Crystal & Space group & System & Functional & Result \\
\hline
Ga4SeS3 & Cm & - & PBE0@PBE & theoretical band gap E$_g$ 2.91 eV \\
monoclinic FeTi$_2$S$_4$(001) & C2/m & 5.1 Å thick layer & MACE-MPA-0 (machine-learned potential) & E$_{surf}$ 1.19 J/m2 \\
Ir2Pd2GeSi & P3m1 & (11-20) surface, 8.2 Å film & DFT (PBE) & mean distance to the closest neighbouring atom 2.445 Å; height difference between the highest and lowest nuclei in the film 6.738 Å; minimum nearest-neighbour distance 2.347 Å \\
monoclinic Bi$_2$Sb$_2$Se$_3$TeS$_2$ & Pm & - & PBE+D3(BJ) & density 6.637 g/cm^3; mean distance to the closest neighbouring atom 2.817 Å; cell length a 7.045 Å; unit-cell parameter b 4.071 Å; length of lattice vector c 9.793 Å; lattice angle β of the conventional cell 103.8 deg \\
tetragonal CsAuCl$_3$ perovskite & - & neutral Cl-on-Au antisite (Cl$_{\mathrm{Au}}$) (4-fold site), simulation box of 30 atoms & DFT (PBEsol) & average outward breathing displacement of the defect's nearest neighbours 0.439 Å; largest displacement magnitude among host-lattice atoms 0.439 Å \\
TiB & Pnma & - & DFT (PBE) & average DOS within approximately ±0.4 eV of the Fermi level 0.545 states/eV per atom \\
hexagonal ordered Sc$_2$In$_{0.5}$Ga$_{0.5}$ & P$\bar{6}$m2 & - & DFT (PBE) & cell volume per atom 21.9 Å3/atom \\
CsSnICl2 & P4/mmm & - & PET-OMAD-S (machine-learned potential) & Θ$_D$ (elastic) 148.1 K \\